| Compound | Space group | Case | Method | Result |
|---|---|---|---|---|
| rock-salt BiSc | - | - | LDA+SOC | density of states within about 0.2 eV of the Fermi level 0.230 states/eV per atom; mean Fermi velocity 5.747 10⁵ m/s |
| ZrAs | Fm-3m | +1.5% biaxial strain in the (001) plane | r²SCAN | density of states within about 0.2 eV of the Fermi level 0.515 states/eV per atom; mean Fermi velocity 7.243 10⁵ m/s |
| B1 ZrN | - | - | revPBE | density of states within about 0.2 eV of the Fermi level 0.342 states/eV per atom |
| CrZrN2 | P-3m1, #164 | using the ZrMoN2 cell parameters | GGA-PBEsol | density of states within about 0.2 eV of the Fermi level 0.561 states/eV per atom; spin polarisation near the Fermi level 5.50 %; largest spin moment on one atom 1.944 μB |